compound  space group  system  method  ⁹¹Zr nuclear quadrupole coupling constant (NQCC) [MHz]  net unpaired spin inside the atomic Voronoi polyhedron [electrons]
monoclinic ZrO2  P21/c  N on O's site next to Y on Zr's site, charge +3, spin 1/2, on the O site with 3 Zr at a mean 2.09 Å, about C1 symmetry, nucleus: Zr with 7 O at 2.02 to 2.35 Å, 3.15 Å from the atom with the most spin  PBEsol on HSE06 geometries  -37.4  0.014